{"compound": "RbSrTlCl6", "space_group": "P312, No. 149", "system": "at the lattice parameters of CsSrTlCl6", "method": "PBEsol", "computed electronic band gap [eV]": 2.60}